First-principles data

Q: What does r2SCAN meta-GGA give for the (10-10) surface of La2Cu3Al in P63/mmc (9.6 Å film)?
A: The N(E) within ~0.2 eV of E<sub>F</sub> is 0.636 states/eV per atom.

Task: estimate the MVS result for a (110) film of Ag<sub>4</sub>Zr (roughly 14 Å in thickness, corresponding to a {210} face of the cubic parent).
Answer: N(E) within ~0.2 eV of E<sub>F</sub> 0.407 states/eV per atom

Q: What does HSE06 hybrid DFT give for ZnPt<sub>2</sub>Sc(110) surface in No. 123 (film thickness 4.7 Å)?
A: The N(E) within ~0.2 eV of E<sub>F</sub> is 0.263 states/eV per atom.

Q: What does r²SCAN+D3(BJ) give for IrTaSi(001) surface in No. 62 (film thickness 10.9 Å)?
A: The N(E) within ~0.2 eV of E<sub>F</sub> is 0.595 states/eV per atom.

Q: What does HSE06 hybrid DFT give for Bi<sub>2</sub>PdY<sub>6</sub>(10-10) surface in No. 189 (film thickness 7.2 Å)?
A: The N(E) within ~0.2 eV of E<sub>F</sub> is 0.791 states/eV per atom.

Task: estimate the HSE12s result for In<sub>2</sub>Ti<sub>6</sub>N(10-10) surface in No. 164 (film thickness 20.4 Å).
Answer: N(E) within ~0.2 eV of E<sub>F</sub> 0.846 states/eV per atom

Q: What does HSE06 hybrid DFT give for Ir<sub>2</sub>UGe<sub>2</sub>(100) surface in No. 129 (film thickness 4.1 Å) (remark: not the ground state)?
A: The N(E) within ~0.2 eV of E<sub>F</sub> is 0.299 states/eV per atom and the spin polarization near the Fermi level is -10.05 %.

Q: What does r²SCAN+D3(BJ) give for a sheet of WNbS<sub>3</sub>Se in No. 6 (1 ML)?
A: The N(E) within ~0.2 eV of E<sub>F</sub> is 0.405 states/eV per atom.

Q: What does HSEsol give for MoTi<sub>2</sub>Ge<sub>2</sub>Si<sub>4</sub>(001) surface in No. 21 (film thickness 13.1 Å)?
A: The N(E) within ~0.2 eV of E<sub>F</sub> is 0.512 states/eV per atom.

Task: estimate the DFT (PBEsol) result for Au<sub>2</sub>Pd<sub>6</sub>Zr in No. 12.
Answer: N(E) within ~0.2 eV of E<sub>F</sub> 0.443 states/eV per atom, G<sub>VRH</sub> 67.46 GPa, Hill Young's modulus E<sub>H</sub> 181.2 GPa, ν<sub>VRH</sub> 0.343, longitudinal acoustic velocity (polycrystalline average) 4.606 km s⁻¹ and polycrystalline shear wave velocity 2.253 km s⁻¹

Task: estimate the r2SCAN meta-GGA result for the (11-20) surface of BaLaTe2 in R-3m (11.6 Å film) (remark: doubtful).
Answer: N(E) within ~0.2 eV of E<sub>F</sub> 0.562 states/eV per atom

Q: What does DFT (PBEsol) give for PtRh<sub>4</sub>Ta<sub>5</sub>(101) surface in No. 123 (film thickness 8.4 Å)?
A: The N(E) within ~0.2 eV of E<sub>F</sub> is 0.835 states/eV per atom.

Q: What does DFT (PBEsol) give for Pb<sub>2</sub>CGe in No. 160?
A: The N(E) within ~0.2 eV of E<sub>F</sub> is 0.262 states/eV per atom and the average electron speed at the Fermi level is 5.629 10⁵ m/s.

Task: estimate the HSE06 hybrid DFT result for AuTa(110) surface in No. 123 (film thickness 12.2 Å).
Answer: N(E) within ~0.2 eV of E<sub>F</sub> 0.609 states/eV per atom

Q: What does DFT (PBEsol) give for In<sub>2</sub>ZnLa<sub>3</sub> in No. 123?
A: The N(E) within ~0.2 eV of E<sub>F</sub> is 0.869 states/eV per atom.

Task: estimate the DFT (PBEsol) result for NiPdGeSi(100) surface in No. 31 (film thickness 5.0 Å) (remark: doubtful: the average over energy may be far from the value at the Fermi level itself, and can even change the other way).
Answer: N(E) within ~0.2 eV of E<sub>F</sub> 0.397 states/eV per atom

Q: What does r2SCAN meta-GGA give for Sr2AlO4 in I4/mmm?
A: The N(E) within ~0.2 eV of E<sub>F</sub> is 1.029 states/eV per atom.

Q: What does SG4 give for δ′-Ti<sub>2</sub>N in No. 141?
A: The N(E) within ~0.2 eV of E<sub>F</sub> is 0.422 states/eV per atom.

Task: estimate the vdW-DF3-opt2 result for the (110) surface of Ir2O2F3 in C2/c (8.7 Å film).
Answer: N(E) within ~0.2 eV of E<sub>F</sub> 0.681 states/eV per atom

Q: What does r²SCAN+rVV10 give for AlMn<sub>2</sub>Si(100) surface in No. 139 (film thickness 5.6 Å)?
A: The N(E) within ~0.2 eV of E<sub>F</sub> is 0.401 states/eV per atom, the spin polarization near the Fermi level is -31.58 % and the largest on-site spin moment is 3.610 μB.

Q: What does mBEEF give for SnPtRhSc in No. 119?
A: The N(E) within ~0.2 eV of E<sub>F</sub> is 0.319 states/eV per atom and the average electron speed at the Fermi level is 3.429 10⁵ m/s.

Task: estimate the HSE06 hybrid DFT result for the (010) surface of Sr2Au3Ag in Cm (9.4 Å film).
Answer: N(E) within ~0.2 eV of E<sub>F</sub> 0.340 states/eV per atom

Q: What does vdW-DF-cx give for Pd<sub>2</sub>PtMg<sub>3</sub> in No. 123?
A: The N(E) within ~0.2 eV of E<sub>F</sub> is 0.269 states/eV per atom.

Task: estimate the AM05 result for CuAg<sub>4</sub> in No. 129.
Answer: N(E) within ~0.2 eV of E<sub>F</sub> 0.281 states/eV per atom